Simulation summary

gaseous WSCl4, name: tetrachlorosulfidotungsten / ωB97X-D3(BJ) / stockholder (Hirshfeld) charge on W: 0.51 e / stockholder (Hirshfeld) charge on S: -0.02 e / charge on each chlorine atom by Hirshfeld partitioning: -0.12 e
gaseous WSCl, name: chlorosulfidotungsten / ωB97X-D3(BJ) / stockholder (Hirshfeld) charge on W: 0.39 e / stockholder (Hirshfeld) charge on S: -0.21 e / stockholder (Hirshfeld) charge on Cl: -0.18 e / Hirshfeld spin population ρ_spin(W): 3.03 / Hirshfeld spin population ρ_spin(S): -0.09 / Hirshfeld spin population ρ_spin(Cl): 0.06
gaseous W(tBu)F5⁺, doublet, in loosely held pieces, cation of: (tert-butyl)pentafluorotungsten / ωB97X-D3(BJ) / stockholder (Hirshfeld) charge on W: 0.98 e / Hirshfeld q_min(F): -0.21 e / most positive fluorine Hirshfeld atomic charge: -0.13 e / Hirshfeld spin population ρ_spin(W): 0.78 / least positive Hirshfeld spin population of any fluorine atom: 0.01 / maximum Hirshfeld spin population on a single F atom: 0.06
gaseous WF5(OH)⁺, doublet, cation of: pentafluoro(hydroxo)tungsten / ωB97X-D3(BJ) / stockholder (Hirshfeld) charge on W: 1.12 e / Hirshfeld q_min(F): -0.10 e / most positive fluorine Hirshfeld atomic charge: -0.04 e / Hirshfeld charge on the hydroxyl group: 0.32 e / Hirshfeld spin population ρ_spin(W): 0.01 / least positive Hirshfeld spin population of any fluorine atom: 0.00
gaseous W(OH)⁻, quintet, anion of: hydroxotungsten / ωB97X-D3(BJ) / stockholder (Hirshfeld) charge on W: -0.67 e / Hirshfeld charge on the hydroxyl group: -0.33 e / Hirshfeld spin population ρ_spin(W): 3.90 / Hirshfeld spin population on the hydroxo ligand: 0.10
gaseous WCl(OH)⁻, quartet, anion of: chloro(hydroxo)tungsten / ωB97X-D3(BJ) / stockholder (Hirshfeld) charge on W: -0.30 e / stockholder (Hirshfeld) charge on Cl: -0.41 e / Hirshfeld charge on the hydroxyl group: -0.30 e / Hirshfeld spin population ρ_spin(W): 2.86 / Hirshfeld spin population ρ_spin(Cl): 0.09 / Hirshfeld spin population on the hydroxo ligand: 0.06
gaseous WF5(OiPr)⁺, doublet, cation of: pentafluoro(isopropoxo)tungsten / ωB97X-D3(BJ) (remark: the ion is at best metastable) / stockholder (Hirshfeld) charge on W: 1.06 e / Hirshfeld q_min(F): -0.14 e / most positive fluorine Hirshfeld atomic charge: -0.08 e / sum of Hirshfeld atomic charges over the isopropoxido ligand: 0.53 e / Hirshfeld spin population ρ_spin(W): 0.01 / least positive Hirshfeld spin population of any fluorine atom: 0.00
gaseous WCp2H2⁻, doublet, anion of: bis(cyclopentadienyl)dihydridotungsten / ωB97X-D3(BJ) (remark: the ion is at best metastable) / stockholder (Hirshfeld) charge on W: 0.15 e / least positive Hirshfeld charge on one cyclopentadienyl ligand: -0.51 e / most positive Hirshfeld charge on one cyclopentadienyl ligand: -0.34 e / stockholder (Hirshfeld) charge on each H atom attached solely to the central W: -0.15 e / Hirshfeld spin population ρ_spin(W): 0.57 / lowest Hirshfeld spin population on one cyclopentadienyl ligand: 0.09
gaseous WO2I⁺, singlet, cation of: iododioxotungsten / ωB97X-D3(BJ) / stockholder (Hirshfeld) charge on W: 1.11 e / charge on each oxygen atom by Hirshfeld partitioning: -0.19 e / stockholder (Hirshfeld) charge on I: 0.26 e
gaseous WO(NMe2)2⁻, doublet, anion of: bis(dimethylamido)oxotungsten / ωB97X-D3(BJ) / stockholder (Hirshfeld) charge on W: 0.18 e / stockholder (Hirshfeld) charge on O: -0.48 e / minimum Hirshfeld charge of any NMe2 ligand: -0.36 e / highest Hirshfeld charge on an NMe2 ligand: -0.33 e / Hirshfeld spin population ρ_spin(W): 0.89 / Hirshfeld spin population ρ_spin(O): -0.01
gaseous WF6(SMe2), name: (dimethyl sulfide)hexafluorotungsten / ωB97X-D3(BJ) / stockholder (Hirshfeld) charge on W: 0.88 e / charge on each fluorine atom by Hirshfeld partitioning: -0.20 e / Hirshfeld charge on the dimethyl sulfide ligand: 0.31 e
gaseous WO2, name: tungsten dioxide / ωB97X-D3(BJ) / stockholder (Hirshfeld) charge on W: 0.62 e / charge on each oxygen atom by Hirshfeld partitioning: -0.31 e
gaseous W(C2Me2)(CO)4⁺, doublet, cation of: (2-butyne)tetracarbonyltungsten / ωB97X-D3(BJ) / stockholder (Hirshfeld) charge on W: 0.29 e / Hirshfeld charge on the 2-butyne ligand: 0.18 e / least positive Hirshfeld partial charge among the CO ligands: 0.12 e / highest sum of the C and O Hirshfeld charges within one carbonyl ligand: 0.14 e / Hirshfeld spin population ρ_spin(W): 0.55 / Hirshfeld spin population on the 2-butyne ligand: 0.02
gaseous WCp(NO)⁺, doublet, cation of: (cyclopentadienyl)(nitrosyl)tungsten / ωB97X-D3(BJ) / stockholder (Hirshfeld) charge on W: 0.66 e / Hirshfeld partial charge on the cyclopentadienyl (Cp) ligand: 0.40 e / Hirshfeld charge on the nitrosyl ligand: -0.07 e / Hirshfeld spin population ρ_spin(W): 1.51 / Cp spin population (Hirshfeld): 0.18 / Hirshfeld spin population on the nitrosyl ligand: -0.69
gaseous WO2Me, name: methyldioxotungsten / ωB97X-D3(BJ) / stockholder (Hirshfeld) charge on W: 0.76 e / charge on each oxygen atom by Hirshfeld partitioning: -0.34 e / Hirshfeld fragment charge of the CH3 ligand: -0.07 e / Hirshfeld spin population ρ_spin(W): 0.95 / unpaired spin population on each oxygen from Hirshfeld analysis: 0.01 / Hirshfeld spin population on the methyl ligand: 0.02
gaseous WCp(NO)⁻, quartet, anion of: (cyclopentadienyl)(nitrosyl)tungsten / ωB97X-D3(BJ) / stockholder (Hirshfeld) charge on W: 0.01 e / Hirshfeld partial charge on the cyclopentadienyl (Cp) ligand: -0.37 e / Hirshfeld charge on the nitrosyl ligand: -0.63 e / Hirshfeld spin population ρ_spin(W): 2.62 / Cp spin population (Hirshfeld): 0.42 / Hirshfeld spin population on the nitrosyl ligand: -0.04